DFT results

At the DFT-r2SCAN level, YScCF₂ in No. 156 shows a specific heat at constant volume at 298 K of 0.565 J/(g K).

At the r2SCAN+rVV10 level, Y₂SeS₂ in No. 71 shows a specific heat at constant volume at 298 K of 0.361 J/(g K).

According to r2SCAN+rVV10, Ba2GeP2 in P21/c has a specific heat at constant volume at 298 K of 0.287 J/(g K).

At the DFT-r2SCAN level, CaSbAsO₆ in No. 163 shows a specific heat at constant volume at 298 K of 0.480 J/(g K).

At the r2SCAN+rVV10 level, BaAg2GeSeS3 in P1 shows a specific heat at constant volume at 298 K of 0.310 J/(g K).

At the DFT-r2SCAN level, SrHCl in No. 129 shows a specific heat at constant volume at 298 K of 0.441 J/(g K).

According to DFT-r2SCAN, LiMnSb in P4/nmm has a specific heat at constant volume at 298 K of 0.379 J/(g K).

According to DFT-r2SCAN, layered alpha-LiAlO₂ has a specific heat at constant volume at 298 K of 1.02 J/(g K).

At the r2SCAN+rVV10 level, K₂NiVS₄ in No. 70 shows a specific heat at constant volume at 298 K of 0.569 J/(g K).

At the r2SCAN+rVV10 level, La3Au3Bi4 in I-43d shows a specific heat at constant volume at 298 K of 0.133 J/(g K).

According to DFT-r2SCAN, Hg2SnSiP4 in I-4 has a specific heat at constant volume at 298 K of 0.263 J/(g K).

According to r2SCAN+U, LaCoSeO₆ in No. 149 has a specific heat at constant volume at 298 K of 0.428 J/(g K).

At the r2SCAN+rVV10 level, Ba₆TeSe₅ in No. 12 shows a specific heat at constant volume at 298 K of 0.218 J/(g K).

At the r2SCAN+rVV10 level, YPaSe4 in C2/m shows a specific heat at constant volume at 298 K of 0.226 J/(g K).

According to DFT-r2SCAN, AgAuF₆ in No. 148 has a specific heat at constant volume at 298 K of 0.412 J/(g K).

According to DFT-r2SCAN, Cu2GaBSe4 in I-4 has a specific heat at constant volume at 298 K of 0.343 J/(g K).

At the DFT-r2SCAN level, La₃AsO₃ in No. 12 shows a specific heat at constant volume at 298 K of 0.290 J/(g K).

According to DFT-r2SCAN, Be2SnSiAs4 in I-4 has a specific heat at constant volume at 298 K of 0.364 J/(g K).

According to DFT-r2SCAN, monoclinic Li₃BN₂ has a specific heat at constant volume at 298 K of 1.68 J/(g K).

At the DFT-r2SCAN level, BaMgZnS₃ in No. 63 shows a specific heat at constant volume at 298 K of 0.429 J/(g K).

According to DFT-r2SCAN, Ca₁₀(PO₄)₆Te in No. 147 has a specific heat at constant volume at 298 K of 0.653 J/(g K).

According to DFT-r2SCAN, KAg₂PS₄ in No. 121 has a specific heat at constant volume at 298 K of 0.433 J/(g K).

According to r2SCAN+U, V₂OF₄ in No. 15 has a specific heat at constant volume at 298 K of 0.728 J/(g K).

According to DFT-r2SCAN, Bi2Ga2Al2O9 in Pbam has a specific heat at constant volume at 298 K of 0.365 J/(g K).